Calculated properties

crystal, method, remark, result
loss of F⁻ from MnOF₂ on gas-phase electron attachment to leave neutral MnOF, CCSD(T)//ωB97X-D3(BJ), not checked against measurements; some of this molecule's thresholds have a large triples correction; spin-contaminated, thermodynamic threshold (T = 0 K) 0.92 eV
Co(CH₂CCH₂)* → Co* + CH₂CCH₂* on the Co(0001) surface, harmonic transition-state theory on RPBE//rev-vdW-DF2, the program warned about an electronic state, "log₁₀ of the forward rate constant k_f (s⁻¹) at 200 °C 9.2; log₁₀ of the forward rate constant k_f (s⁻¹) at 300 °C 9.8; log₁₀ of the forward rate constant k_f (s⁻¹) at 400 °C 10.3; log10 k_b (s⁻¹ per site, unit coverages) at 300 °C 10.5"